First-principles data

Calculations on the reaction Ge-Se + CH3OH → Ge-OCH3 + H-Se of one molecule with one Ge-Se bond in non-crystalline GeSe (at one 2.4 Å bond picked as typical, with the attacked Ge bonded to 2 Se and 2 Ge, and the leaving Se to 2 Ge at an angle of 96° to the bond, before the molecule comes) with r²SCAN+rVV10 (remark: a learned potential made the glass) yield an atoms-in-molecules (AIM) charge on the Ge undergoing attack of 0.44 e and a net Bader charge on the departing Se of -0.52 e.